Calculated properties

Crystal  Theory  Remark  E$_{segr}$ vs the same defect in bulk Al$_{3}$Sc (<0 = bound) [eV]
diffusion of the interstitial B along the Σ11 (113)[1-10] symmetric tilt grain boundary in L12 Al3Sc  RPBE  not checked against measurements  -1.29